CrCo<sub>2</sub>Ge (Fm-3m), neutral Vac<sub>Ge</sub>, vs. pure elements, 32 atoms/cell | r²SCAN | formation energy E<sub>f</sub> 4.2 eV